First-principles data

RPBE//r2SCAN+rVV10 run on Si(001)-2×1 surface with a single subsurface Ga atom beneath the reactive site, otherwise clean, reaction Cl* + H* → HCl(g) (recombinative desorption) at neighbouring atoms of two dimers in one row (Si-Cl and Si-H), 2.36 nm² cell (remark: not checked against measurements) finished: E_rxn to fully separated products = 2.05 eV
optB88-vdW//rev-vdW-DF2 run on Al(N(CH3)2)3Cl* → Al(N(CH3)2)2Cl* + N(CH3)2* on the Al/Ir-terminated IrAl(110) surface (remark: this method puts whole depositions too far uphill) finished: reaction energy at infinite separation of the adsorbed species = -0.51 eV
optB88-vdW//r2SCAN+rVV10 run on amorphous HfO2 film surface with an areal OH density of 6.7/nm², reaction O-[C6H11]* + HfCl4 → O-HfCl3* + [C6H11]Cl at a full inhibitor layer of 3-hexyne (bound by hexyne + H* → C6H11*; 2.5 per nm²), 1.19 nm² cell (remark: not checked against measurements; one patch of a glass that a learned potential made; the separated products may be too high) finished: net reaction energy with reactants and products at infinite separation = -0.28 eV
optB88-vdW//rev-vdW-DF2 run on BH2F* → BHF* + H* on Rh(111) (remark: not checked against measurements) finished: reaction energy at infinite separation of the adsorbed species = -1.09 eV
r2SCAN+rVV10//rev-vdW-DF2 run on the reaction CHCHCHCHC* → CHCHCHC* + CH* on N/Ti-terminated TiN(100) (remark: not checked against measurements) finished: reaction energy at infinite separation of the adsorbed species = 0.84 eV
rev-vdW-DF2 run on step HCOOH* + Cl* → HCOO* + HCl* on Mo(110) with a preadsorbed Cl coverage of 5.3 nm⁻², 1.12 nm² cell (remark: not checked against measurements; the layer rearranges into a higher form than its reference, and a lower one may exist; an adsorbed state may be short-lived) finished: reaction energy at infinite separation of the adsorbed species = 0.63 eV
ωB97M-V//r2SCAN+rVV10 run on amorphous Al2O3 film surface with an areal OH density of 7.2/nm², reaction O-H* + Hf(NMe2)4 → O-Hf(NMe2)3* + HNMe2 (Hf(NMe2)4 = tetrakis(dimethylamido)hafnium) at a full inhibitor layer of bis(dimethylamino)dimethylsilane (bound by SiMe2(NMe2)2 + H* → SiC4H12N* + C2H7N; 1.8 per nm²), less one molecule per cell,, 1.11 nm² cell (remark: not checked against measurements; one patch of a glass that a learned potential made; other bonds change too; the slab has a lower form) finished: E(adsorbed products) − E(separated reactants) = -3.45 eV, net reaction energy with reactants and products at infinite separation = -1.70 eV
ωB97M-V//r2SCAN+rVV10 run on hydroxylated Y2O3 (bixbyite) (111), 3.1 bridging OH/nm^2, reaction OH* + EtSH → SEt* + H2O (surface group's replacement), 1.94 nm² cell (remark: not checked against measurements; the product isn't quite the equation's) finished: net reaction energy including product desorption, from separated reactants to separated products = -0.25 eV, energy of reaction from isolated reactants to adsorbed products, before any product desorbs = -0.75 eV, desorption energy of the gaseous product = 0.50 eV
RPBE//rev-vdW-DF2 run on elementary step N(CH3)2* → CH3NCH2* + H* at the Ni/Si-terminated (111) surface of NiSi (remark: not checked against measurements) finished: reaction energy at infinite separation of the adsorbed species = -0.34 eV
rev-vdW-DF2 run on HCOO* → HCO* + O* on Ru(0001) (remark: not checked against measurements) finished: reaction energy at infinite separation of the adsorbed species = -0.17 eV
r2SCAN+rVV10//rev-vdW-DF2 run on breakup of surface-bound SiH2F into surface-bound SiH2 and F fragments on (021)-oriented, Si-terminated C49 TiSi2 (crystal axes chosen so that a < c < b) (remark: not checked against measurements) finished: reaction energy at infinite separation of the adsorbed species = -0.03 eV
r2SCAN+rVV10 run on otherwise H-covered Si(001)-2×1 with rebonded SB steps, reaction CH3* + H* → CH4(g) (recombinative desorption) at two neighbouring rebonded atoms at a step's foot (Si-CH3 and Si-H), 4.73 nm² cell (remark: not checked against measurements; a state with two lone dangling bonds may have a lower, spin-polarized form) finished: E_rxn to fully separated products = 2.10 eV, surface reaction energy excluding product desorption = 1.97 eV, desorption energy of the gaseous product = 0.13 eV
optB88-vdW//rev-vdW-DF2 run on Cu(CH3C(O)CHC(CH2)O)* → Cu* + CH3C(O)CHC(CH2)O* on Cu(111) (remark: this method puts whole depositions too far uphill) finished: reaction energy at infinite separation of the adsorbed species = 0.44 eV
HSE06-D3(BJ)//r2SCAN+rVV10 run on amorphous SiO2 with 4.1 OH per nm², reaction O-[C4H12NSi]* + RuCp2 → O-Ru(C5H5)* + [C4H12NSi]C5H5 (RuCp2 = bis(cyclopentadienyl)ruthenium) at a full inhibitor layer of bis(dimethylamino)dimethylsilane (bound by SiMe2(NMe2)2 + H* → SiC4H12N* + C2H7N; 2.1 per nm²), 1.45 nm² cell (remark: not checked against measurements; one patch of a glass that a learned potential made; the slab has a lower form) finished: E(adsorbed products) − E(separated reactants) = 3.33 eV, net reaction energy with reactants and products at infinite separation = 3.72 eV
HSE06-D3(BJ)//r2SCAN+rVV10 run on AlN (10-10) surface, no adsorbates, etch step *NH2 + *NH → *N + NH3(g) (NH3 forming from NH2 and a neighbouring NH; once the site has reacted with 3 HF), 0.93 nm² cell (remark: not checked against measurements; the initial surface may have a lower form) finished: ΔE to the separated products = 5.01 eV, reaction energy excluding product desorption = 2.86 eV
r2SCAN+rVV10 run on otherwise bare Si0.5Ge0.5(001)-2×1 surface, biaxially strained by −2.0% to match the in-plane lattice of Si, reaction H* + H* → H2(g) (recombinative desorption) at the two atoms of one dimer (Si-H and Si-H), 2.36 nm² cell (remark: not checked against measurements; one random arrangement of the alloy) finished: E_rxn to fully separated products = 2.00 eV, surface reaction energy excluding product desorption = 1.94 eV, desorption energy of the gaseous product = 0.06 eV